monoclinic HfSi5N8 (Pm, no. 6) by GFN1-xTB (tight binding) => hole eff. mass (directional harmonic avg.) 2.499 m₀, G_VRH 54.57 GPa, E_VRH 147.3 GPa, Hill-averaged Poisson ratio 0.349, v_L (polycrystal) 7.450 km/s
wurtzite SnC (P63mc) by optB88-vdW => hole eff. mass (directional harmonic avg.) 0.164 m₀
orthorhombic ordered W0.25Mo0.75S2 (Pmm2, no. 25) by GGA-PBE => hole eff. mass (directional harmonic avg.) 0.701 m₀
orthorhombic OsSb2 (Pnnm, no. 58), uniaxially strained by -2% along [100] by GGA-PBEsol => hole eff. mass (directional harmonic avg.) 0.406 m₀, strain energy 5.709 meV per atom, uniaxial stress (+ tensile, − compressive) -4.265 GPa
rhombohedral Li2TiTeO6 (R3, no. 146) by GGA-PBEsol (remark: doubtful: two programs disagree under PBEsol) => hole eff. mass (directional harmonic avg.) 2.336 m₀
ordered Cd0.75Zn0.25F2, 2D slab by AM05 (remark: doubtful) => hole eff. mass (directional harmonic avg.) 5.334 m₀
cubic ordered Ba0.5Ca0.5Ti0.5Zr0.5O3 (F-43m, no. 216) by GGA-PBE (remark: doubtful) => hole eff. mass (directional harmonic avg.) 1.255 m₀
triclinic CsSrBr3 (P1, no. 1), at 2 GPa by PBE+D3(BJ) (remark: doubtful) => hole eff. mass (directional harmonic avg.) 1.547 m₀
rhombohedral ordered Sn0.125Si0.875C (R3m, no. 160) by GGA-PBE => hole eff. mass (directional harmonic avg.) 0.622 m₀
orthorhombic Pb3ZrHf2O9 (Cmmm, no. 65) by r²SCAN (remark: doubtful) => hole eff. mass (directional harmonic avg.) 0.534 m₀
CuAlCl4 (P2/m) by LDA (remark: doubtful) => hole eff. mass (directional harmonic avg.) 4.666 m₀
trigonal ordered WSe1.25Te0.75 (P3m1, no. 156), uniaxially strained by -0.5% along [1-100] by LDA => hole eff. mass (directional harmonic avg.) 1.034 m₀
monoclinic Cs2CdZnO3 (Pc, no. 7), +3% equibiaxial strain in (100), other strain components zero by GGA-PBEsol (remark: doubtful) => hole eff. mass (directional harmonic avg.) 1.864 m₀
tetragonal NaTaO3 (P4/mbm, no. 127) by BLYP (remark: doubtful) => hole eff. mass (directional harmonic avg.) 1.666 m₀
orthorhombic GaB3N3P (Pmm2, no. 25) by r2SCAN+D3(BJ) (remark: doubtful) => hole eff. mass (directional harmonic avg.) 0.588 m₀
ZrPtS4 (P2/m) by LDA => hole eff. mass (directional harmonic avg.) 0.533 m₀
orthorhombic LuYAl2O6 (Imm2, no. 44) by GGA-PBEsol => hole eff. mass (directional harmonic avg.) 1.025 m₀
monoclinic InGa2N3 (Cm, no. 8), uniaxially strained by -2% along [010] by GGA-PBEsol (remark: doubtful) => hole eff. mass (directional harmonic avg.) 0.227 m₀
cubic perovskite RbPbBr3 by LDA => hole eff. mass (directional harmonic avg.) 0.133 m₀
monoclinic Y9Sc2InN12 (C2/m, no. 12), uniaxially strained by +2% along [001] by GGA-PBE => hole eff. mass (directional harmonic avg.) 0.441 m₀, strain energy 5.043 meV per atom, uniaxial stress (+ tensile, − compressive) 5.868 GPa
trigonal ordered Al0.5In0.5GaO3 (P-3m1, no. 164), under biaxial strain of +0.75% in the (10-10) plane by GGA-PBE (remark: doubtful) => hole eff. mass (directional harmonic avg.) 1.623 m₀
monoclinic Ta3VN4O4 (Cm, no. 8) by r²SCAN (remark: doubtful) => hole eff. mass (directional harmonic avg.) 1.391 m₀
ferroelectric LiTaO3 (R3c), +2% uniaxial strain along [11-20], other dimensions held by GGA-PBEsol (remark: doubtful) => hole eff. mass (directional harmonic avg.) 2.362 m₀
orthorhombic Mg2CdSnS4 (Pmm2, no. 25) by rev-vdW-DF2 (remark: doubtful) => hole eff. mass (directional harmonic avg.) 0.592 m₀